Computed values

acid dissociation [Ru(C3H4N2)(H2O)5]²⁺ ⇌ [Ru(C3H4N2)(OH)(H2O)4]⁺ + H⁺ in water, ligand, in any protonation state: pyrazole by LC-ωPBE-D3(BJ)/SMD//B3LYP-D4 with no outer waters and a literature proton hydration energy (remark: the same calculation in ωB97M-V/SMD missed its lab check; the method's mean absolute error on like measurements is 4.1 log units) => ionisation constant pKa at 25 °C 11.5
amorphous phase of HfO2, one Ar atom, min.-energy site, 1 cell, d(center–nearest atom) = 2.24 Å in pristine glass, min. contact d(Ar···O) = 2.58 Å by rev-vdW-DF2 on r2SCAN+rVV10 geometries (remark: not checked against measurements; a learned potential made the glass) => solution energy (relative to the free gas, negative if bound) 1.59 eV
Y-doped monoclinic Hf0.5Zr0.5O2 (P21/c) with Y on 6.25% of cation sites and charge-compensating vacancies on 1.56% of O sites, lattice-matched to the polar phase's (111) plane under +3% biaxial strain, own minimum-energy orientation, cation disorder from a single Hf15Zr15Y2O63 SQS by PBEsol (remark: not checked against measurements) => mean static dielectric constant at fixed strain 20.4, out-of-plane static dielectric constant (constant strain, long axis ~55° and twofold axis ~55° from the film normal, normal inside the obtuse angle) 20.3, one third of the trace of the optical dielectric tensor 5.16, minimum principal static dielectric constant (clamped, constant strain) 16.9, intermediate principal static dielectric constant (strain-clamped) 21.4, largest principal static dielectric constant at fixed strain 22.9
gaseous SnF3(NH3), name: amminetrifluorotin by ωB97M-V//ωB97X-D3(BJ) (remark: not checked against measurements) => adiabatic electron affinity (anion is a weakly bound complex of fragments) 3.55 eV
clean α-Al2O3(0001), surface O atom (bonded to 3 Al, and to O of the adsorbate; 0.2 Å below the adsorbate-free surface's top heavy atom) beside adsorbed atomic O, coverage 0.73 × 10¹⁴ cm⁻² by r2SCAN ΔSCF on r2SCAN+rVV10 geometries => initial-state contribution to the O 1s core-level shift relative to the substrate peak 2.30 eV
antipolar o-Hf0.5Zr0.5O2 (Pbca) containing 3.12% Al and 3.12% Y on a cation basis plus compensating V_O on 1.56% of the O sublattice, zero stress, one Hf15Zr15AlYO63 special quasirandom structure (SQS) by r2SCAN+rVV10 (remark: not checked against measurements) => shortest lattice parameter of the pseudocubic cell 5.016 Å, middle pseudocubic lattice parameter 5.074 Å, longest pseudocubic lattice parameter 5.232 Å
SiGe:Sb (F-43m, N_Sb = 7.3×10²⁰ cm⁻³, 3.12% of Si sites), ordered alloy, periodic dopants in charge state q = 0, undoped lattice parameters from r2SCAN, w/o SOC by LAK on r2SCAN geometries (remark: the same calculation in HSE06 missed its lab check) => calculated shift in bandgap energy from the undoped to the doped crystal (host-like band edges) -0.019 eV
interstitial molecular O2 in amorphous In-Ga-Zn-O with In:Ga:Zn of 2:1:3, site: beside a void, species at charge 0: triplet O2, metal bonds: In at 2.63 Å for one O, none for the other O by HISS (remark: a learned potential made the glass; not checked against measurements, and a related check on crystals missed; one site in one model) => transition level ε(0/2-) measured down from the CBM 1.11 eV, transition level ε(0/-) measured down from the CBM 1.06 eV, transition level ε(-/2-) measured down from the CBM 1.16 eV
gas-phase ligand exchange Cu(Me-amd) + Si2H6 → CuH + CH3NC(CH3)N(CH3)SiH2SiH3, Me-amd: N,N'-dimethylacetamidinate by PBE0-D3(BJ)//ωB97X-D3(BJ) (remark: not checked against measurements) => ΔH of reaction at 298 K -13.0 kJ mol⁻¹
the reaction Ni(C2H5)Cl* → Ni(C2H4)Cl* + H* on Al/Ni-terminated NiAl(110) by RPBE//rev-vdW-DF2 (remark: the barrier may be too low, as DFT didn't follow the whole path) => activation energy from the adsorbed reactant 0.52 eV
asymmetric 75° grain boundary (1 -4 2)/(-1 0 6) in L10 TiAl by r2SCAN + Landauer transport (remark: this method missed its lab check on pure metals' clean boundaries; a form of nearly equal energy has another resistance; without spin, though a magnetic state lies lower; its magnetic state is unsure) => areal resistance 2.31 fΩ m², electron reflection coefficient R (mean), (1 -4 2) side incidence 67.4 %, electron reflection coefficient R (mean), (-1 0 6) side incidence 61.8 %, area-normalized Landauer conductance 0.2794 ×10¹⁵ S/m²
gas-phase dissociative electron attachment e⁻ + HfEt(NMe2)3 → HfEt(NMe2)2⁻ + NMe2 by PBE0-D3(BJ)//ωB97X-D3(BJ) (remark: not checked against measurements) => thermochemical reaction threshold ΔE(0 K) 3.89 eV
Al(Me-amd)Cl adsorbed on Al/Ir-terminated IrAl(110), Me-amd: N,N'-dimethylacetamidinate by RPBE//rev-vdW-DF2 (remark: the same calculation in rev-vdW-DF2 missed its lab check) => formation energy w.r.t. Al(s) + CH4(g) + NH3(g) + HCl(g) + H2(g) 2.47 eV
entrance-channel complex of the gas-phase WOCl4 + AlH3 → WH(O)Cl3 + AlH2Cl exchange reaction, S = 0 by ωB97X-D3(BJ) => W–Cl distance (bond broken in the reaction) 2.28 Å, Mayer bond order of the W–Cl bond broken in the reaction 1.18, Al–H distance (bond broken in the reaction) 1.79 Å, Mayer bond order of the Al–H bond broken in the reaction 0.33, W-H internuclear distance for the bond formed in going from reactants to products 1.85 Å, bond order (Mayer) of the W–H bond formed on going from reactants to products 0.57
non-crystalline Al2O3 on top of a single MoS2 monolayer, S atom (bonded to 3 Mo at 2.39 Å; 1.6 Å into the monolayer MoS2 from the interface) in a stack by PBEsol ΔSCF on HSE06+D3(BJ) geometries (remark: atoms' shifts narrowly missed their lab check; one small model of the interface) => core-level S 2p binding-energy shift (relative to the mean line inside the monolayer MoS2) 0.00 eV, initial-state part of the S 2p shift (relative to the mean line inside the monolayer MoS2) 0.00 eV, final-state (screening) part of the S 2p shift (relative to the mean line inside the monolayer MoS2) 0.00 eV
polar orthorhombic (Pca21) ZrO2 with Si on 3.12% of the cation sites and uncompensated vacancies on 1.56% of the O sites, stress-free, one quasi-random Zr31SiO63 cell, single domain, axis 1 the long one and 3 along the polarization as counted from fluorite by HSE06 (remark: not checked against measurements) => elastic constant C44 82 GPa, elastic constant C55 72 GPa, elastic constant C66 108 GPa
NbRh3 in P63/mmc, r2SCAN structure by HSE06 => vF (Fermi-surface average) 6.55 ×10⁵ m/s
Ta(ads) on the CuAl2-type Ta2Si(110) surface (Si/Ta termination), unreconstructed surface, lowest-energy termination by PBEsol + transition-state theory with r2SCAN vibrations (remark: the same calculation in r2SCAN missed its lab check on pure metals' adatoms; its lowest form is Ta on Si's site plus Si adatom; this ideal face wouldn't be stable in equilibrium) => decimal logarithm of the defect diffusivity in cm²/s for surface migration along [001] at 300 °C -21.3, log10 of the surface-layer thickness–diffusivity product for mass transport (δD, cm^3 s^-1), 100 °C, along [001], at exact stoichiometry -57.3, log10 of the surface-layer thickness–diffusivity product for mass transport (δD, cm^3 s^-1), 300 °C, along [001], at exact stoichiometry -40.7, log10 of the surface-layer thickness–diffusivity product for mass transport (δD, cm^3 s^-1), 400 °C, along [001], at exact stoichiometry -36.0
(101) surface of α-cristobalite SiO2 with 4.9 Q³ silanols/nm², gain peak (mostly the O-H stretch of OH bonded to Hf and Si) in the infrared difference spectrum (after less before, reacting groups only, field normal to the surface, 20 cm-1 line width) of the step O-HfCl3* + NH3 → O-HfCl2(NH2)* + HCl (earlier: HfCl4 binds at O-H and loses Cl as HCl), A_cell = 1.6 nm² by r2SCAN+rVV10 (remark: not checked against measurements; the product may have lower forms) => ΔIIR gained per cell (equal-height single line) 9.7 km/mol
amorphous In-Zn-O with In:Zn = 1:3, nearest metal to an H on metal at interstitial H (charge -1) by r2SCAN (remark: such values missed their lab check; a learned potential made the glass; some sites include a lasting rearrangement of the glass; most sites probably have a lower form) => average magnitude of C_Q(⁶⁷Zn) over 15 such Zn sites 15.5 MHz, lowest absolute value of C_Q(⁶⁷Zn) across 15 Zn-occupied sites 7.3 MHz, maximum magnitude of the ⁶⁷Zn quadrupolar coupling constant C_Q over 15 sites where that atom is Zn 22.6 MHz, ⁶⁷Zn NQCC (C_Q) magnitude scatter (1σ, N = 15 Zn sites) 3.8 MHz, size of the quadrupole coupling C_Q of ⁶⁷Zn (mean over the 10 sites where it's bonded to 3 O and 1 H) 15.0 MHz, size of the quadrupole coupling C_Q of ⁶⁷Zn (mean over the 4 sites where it's bonded to 4 O and 1 H) 17.1 MHz
single gas-phase pair of neutral Cu and Pt atoms, different orbitals for different spins, lowest state found by scalar-relativistic r2SCAN => twice the total spin projection (2S_z) at 0.35 Å 1, twice the total spin projection (2S_z) at 0.4 Å 1, twice the total spin projection (2S_z) at 0.45 Å 1, twice the total spin projection (2S_z) at 0.5 Å 1, twice the total spin projection (2S_z) at 0.6 Å 1, twice the total spin projection (2S_z) at 0.7 Å 1
the aqueous cleavage of the Si-Si bond of SiH2(OH)-SiH2CH3 (a cluster model of carbon-doped silicon) by water, 3 further explicit waters, in pure water, direct path with no adduct by DLPNO-CCSD(T)/CBS//B3LYP-D4 plus ωB97M-V/SMD solvation (remark: this method missed its lab check) => free energy of the pre-reaction complex with respect to the isolated reactants at 25 °C 17.6 kJ mol⁻¹, free-energy barrier from the separated reactants for Si–O bond formation and Si–Si bond cleavage with 4 hydrogen transfers at 25 °C 141.1 kJ mol⁻¹, Gibbs energy ΔG of the post-reactive complex relative to the reactants at infinite separation (25 °C) -85.6 kJ mol⁻¹
rutile TiO2 with 1 Zr for Ti in 8 formula units, (110) film clamped to the lattice of RuO2, space group C2, the ideal rutile cell's axes a ≤ b, single domain at 0 K and fixed strain by LDA (remark: the same calculation in r2SCAN+rVV10 missed its lab check; functionals give different space groups; for one orientation of the dopants; the field probably drives it into or near another form; the cell is polar, so this may be a frozen ferroelectric's response; undoped rutile TiO2 comes out much too soft) => out-of-plane differential permittivity averaged over fields from −1 to +1 MV/cm 212, change in out-of-plane polarization from 0 to 1 MV/cm, for the stiffer sign of the field 13.17 μC/cm², out-of-plane Wst at 1 MV/cm (stiffer field polarity) 6.21 J/cm³
free-standing (011) slab of polar orthorhombic (Pca21) ZrO2 with 8 cation layers, unpassivated film, in-plane lattice biaxially strained by +3%, c is the polar axis, surface names follow its pre-relaxation polarization by r2SCAN+rVV10 (remark: not checked against measurements; the film left that phase as it relaxed, and what it became depends on the search) => avg. O bond length (O CN = 3, negative polar face) 2.19 Å, Bader charge averaged over O atoms bound to 3 cations on the face with negative polarization charge -1.32 e